We ran PBEsol on Ba2Cu3AgO4 [C2/m] (-2% uniaxial strain along [010]) and found that its energy relative to the unstrained cell is 1.779 meV/atom and its uniaxial stress, positive in tension is -1.764 GPa.
When Fe2B [C2/m] is calculated with PBEsol, the lowest optical phonon at the zone centre (negative if imaginary) is 227.8 cm⁻¹.
We ran r2SCAN+rVV10 on ordered PbS0.4Se0.4Te0.2 [R3m] (-2% uniaxial strain along [0001]) and found that its volume is 28.6 Å³/atom.
When NaMgTlF4 [I4mm] is calculated with rSCAN, the hole mass (harmonic mean over directions) is 1.027 m_e.
When MgZnHgO3 [P2/m] is calculated with r2SCAN, the highest zone-centre vibration of the computed cell is 689.5 cm⁻¹ and the energy of mixing from Zn2HgO3 and Mg2HgO3 in the R-3m structure is -2.141 meV/atom.
We ran PET-OMAD-S (machine-learned potential) on YRuSi [P-6m2] and found that its formation energy is -0.70 eV/atom.
When Al5GaSn [P4/mmm] (on the lattice of Mg5GaSn) is calculated with r2SCAN, the calculated band gap is 0.00 eV.
We ran HSEsol on Mg2CuAu4 [I4/mmm] and found that its calculated band gap is 0.00 eV.
When InGeTe3 [P-31m] is calculated with LDA, the calculated band gap is 0.19 eV.
When AgGa4AlS8 [P-42m] (on the lattice of AgGa4AlSe8) is calculated with HSE06 (remark: without LO-TO splitting), the highest zone-center phonon is 427 cm-1.
When TiRhPtIn [I-4m2] is calculated with PBEsol, the bulk modulus is 200 GPa.
We ran HSE06 on cubic double perovskite Sr2AlTaO6 and found that its calculated band gap is 5.21 eV.
We ran LAK on LaYNb2O8 [I-4] (remark: doubtful: it includes the strain energy of another functional's geometry) and found that its energy of mixing from YNbO4 and LaNbO4 in the I41/a structure is 13.84 meV/atom.
We ran PET-OMat-S (machine-learned potential) on NaAg2TlCl6 [R3] and found that its formation energy is -0.98 eV/atom.
We ran PET-OMat-S (machine-learned potential) on NbNiCo4 [F-43m] (on the lattice of NbIrCo4) and found that its lowest optical phonon at the zone centre (negative if imaginary) is 80.73 cm⁻¹.
We ran PBEsol on CaAg3Si2 [P6/mmm] (on the lattice of CaAg3Ga2) and found that its resistivity times mean free path, ρλ (along c) is 13.85 10⁻¹⁶ Ω m².
When La2ScCu [P4mm] (on the lattice of La2ScAg) is calculated with HSE06, the density of states within about 0.2 eV of the Fermi level is 1.055 states/eV per atom and the mean Fermi velocity is 3.232 10⁵ m/s.
When ordered InSe0.25S0.75 [Cm] (+1% biaxial strain in the (100) plane, other dimensions held) is calculated with rVV10, the energy relative to the unstrained cell is 1.529 meV/atom and the mean in-plane stress, positive in tension is 0.842 GPa.
When ScZrMn4 [F-43m] is calculated with PBEsol, the volume is 13.6 Å³/atom.
When KCaIrH6 [F-43m] is calculated with MACE-MPA-0 (machine-learned potential), the lowest optical phonon at the zone centre (negative if imaginary) is 135.6 cm⁻¹.
We ran HSE06 on PtAg2Cu4 [I4/mmm] and found that its formation energy is 0.06 eV/atom.
When Mo2CrMn3 [R-3m] (+0.5% biaxial strain in the (0001) plane) is calculated with r2SCAN, the lattice constant a is 4.762 Å, the lattice constant c is 11.35 Å, the density is 9.135 g/cm³, the mean distance to the nearest neighbour is 2.464 Å, the shortest distance from Cr to its first shell of neighbours is 2.338 Å and the longest distance from Cr to its first shell of neighbours is 2.338 Å.
We ran HSE06 on ordered Ga0.5Al0.5N [R3m] (-1% uniaxial strain along [11-20]) and found that its calculated band gap is 4.00 eV.
We ran PBEsol on ordered In0.2Al0.8Sb0.8As0.2 [R3m] and found that its volume is 28.9 Å³/atom.